Calculated properties

We ran RPBE//rev-vdW-DF2 on the reaction PO* → O* + P* on Si-terminated PtSi(011) (axes b < a < c) and found that its activation barrier from the adsorbed reactant is 1.03 eV. We ran RPBE//rev-vdW-DF2 on CH2CHNCH2* → CH2CNCH2* + H* on the Si-terminated NiSi2(111) surface and found that its activation barrier from the adsorbed reactant is 1.41 eV and its energy of the transition state relative to the gas-phase reactant is 0.38 eV. When the reaction cyclo[C(C(C)(CH))CCC(CH3)(O)CHCH]* → cyclo[C(C(C)2)CCC(CH3)(O)CHCH]* + H* on Ru(10-11) is calculated with r2SCAN+rVV10//rev-vdW-DF2 (remark: the same calculation in rev-vdW-DF2 missed its lab check), the activation barrier from the adsorbed reactant is 0.94 eV. When the reaction Co(tmeda)Cl2* → Co(CH3N(CH2)CH2CH2N(CH3)CH3)Cl2* + H* on Co/Si-terminated CoSi(100) (tmeda: tetramethylethylenediamine) is calculated with optB88-vdW//rev-vdW-DF2 (remark: the same calculation in rev-vdW-DF2 missed its lab check; the barrier may be far too high, as the path may not begin at the reactant's lowest pose), the activation barrier from the adsorbed reactant is 1.27 eV and the energy of the transition state relative to the gas-phase reactant is -2.39 eV. We ran optB88-vdW//rev-vdW-DF2 on AlBrI2* → AlI2* + Br* on the Al-terminated Al3Ti(110) surface (remark: the same calculation in rev-vdW-DF2 missed its lab check) and found that its activation barrier from the adsorbed reactant is 0.08 eV and its energy of the transition state relative to the gas-phase reactant is -2.24 eV. When the dissociation of adsorbed CH3CH2CH2CH into adsorbed CH3CH2CH2C and H on the Al/Sc-terminated Al3Sc(111) surface is calculated with rev-vdW-DF2 (remark: this method missed its lab check), the activation barrier from the adsorbed reactant is 1.23 eV. We ran RPBE//rev-vdW-DF2 on the reaction (CH3)3CN* → CH3C(CH2)(CH3)N* + H* on Mo/N-terminated β-Mo2N(001) and found that its activation barrier from the adsorbed reactant is 0.95 eV. When MoOF3* → MoF3* + O* on Mo(111) is calculated with RPBE//rev-vdW-DF2, the activation barrier from the adsorbed reactant is 0.54 eV. We ran r2SCAN+rVV10//rev-vdW-DF2 on the reaction cyclo[CH(SiI3)CHCHCHCH]* → cyclo[CH(SiI2)CHCHCHCH]* + I* on Ru/Si-terminated CsCl-type RuSi(110) (remark: the same calculation in rev-vdW-DF2 missed its lab check) and found that its activation barrier from the adsorbed reactant is 0.22 eV and its energy of the transition state relative to the gas-phase reactant is -1.49 eV. We ran optB88-vdW//rev-vdW-DF2 on the reaction Al(N(CH3)2)2Cl* → Al(N(CH3)2)2* + Cl* on Al-terminated γ-TiAl(110) (remark: the same calculation in rev-vdW-DF2 missed its lab check) and found that its activation barrier from the adsorbed reactant is 0.43 eV and its energy of the transition state relative to the gas-phase reactant is -2.45 eV. When the surface reaction SiHCl_ads → SiCl_ads + H_ads on tetragonal MoSi2(110) terminated by both Mo and Si atoms is calculated with optB88-vdW//rev-vdW-DF2 (remark: the same calculation in rev-vdW-DF2 missed its lab check; the path may rise further; the barrier may be far too high, as the path may not begin at the reactant's lowest pose; only an estimate, as no saddle converged), the activation barrier from the adsorbed reactant is 0.47 eV. When the Al(CH2CHCH2)(C2H5)2* fragmentation step giving Al(C2H5)2* + CH2CHCH2* on a CoAl(110) slab with an Al/Co mixed termination is calculated with RPBE//rev-vdW-DF2 (remark: a bond is so stretched that an adsorbate may be little more than its pieces; the saddle has no imaginary mode on a rigid slab), the activation barrier from the adsorbed reactant is 0.14 eV.